DFT results

PBE gives ZrSi4C5 (Imm2) a V/N of 11.6 Å3/atom. PBEsol predicts that PdAu (R-3m) (-1% (10-10) biaxial strain) has a lattice strain Δd/d0 of the (10-10) planes of 1.224 %. LAK predicts that cubic LaFeO3 (Pm-3m) (at 2 GPa) has a net spin moment of 0.95 μB per atom. Experimentally, LaFeO3 (orthorhombic perovskite, Pnma) at ambient pressure has a saturation moment per atom of 0.0088 μB (single crystal, in a saturating field, weak ferromagnetic moment of canted antiferromagnet). PBE predicts that Ti6ZnSn (P-6m2) (-0.5% (11-20) biaxial strain) has a V/N of 17.2 Å3/atom. r2SCAN predicts that BiRuO3 (R3c) has a V/N of 12.1 Å3/atom. MACE-MPA-0 (machine-learned potential) predicts that CsAuO2 (P63/mmc) (remark: without LO-TO splitting) has an ω_max(Γ) of 351 1/cm. BLYP predicts that Li2AgBr3 (C2/m) (remark: doubtful) has a directional harmonic mean hole mass ⟨1/mh*⟩⁻¹ of 1.043 m_0. r2SCAN predicts that K2TaCl6 (Fm-3m) (uniaxially strained by +2% along [110]) has a ρ of 3.232 g/cm³, an average distance from each atom to its closest neighbor of 2.643 angstrom, a shortest bond length from K to its first coordination sphere of 3.484 angstrom, a maximum distance from K to its first-shell neighbors of 3.560 angstrom and an average strain perpendicular to the loading direction of -0.556 %. When unstrained K2TaCl6 (phase not stated) is measured, the density is 3.017 g/cm³. mBJ gives wurtzite CdSe (P63mc) a computed minimum direct band gap of 2.025 eV. Measurements on CdSe (P63mc) find a band gap of 1.7 eV (bulk). PET-OMat-S (machine-learned potential) predicts that K2PtF4 (Fmmm) has a θD from the mean sound velocity of 167.5 K. PBEsol gives YLuO3 (P3m1) (uniaxially strained by +2.4% along [0001]) an E_strain of 3.040 meV/atom and a stress along the uniaxial loading direction (positive for tension) of 3.373 GPa. PET-OMat-S (machine-learned potential) predicts that CoNi3Si2 (P21/m) (+3.6% (001) biaxial strain) has a V/N of 11.3 Å3/atom.